Simulation summary

amorphous Si61La39 oxynitride with 20% N was studied in r2SCAN+rVV10 (remark: a learned potential made the glass), where its high-frequency relative permittivity (ε_∞) equals 3.44 and its ε(0) equals 15.1.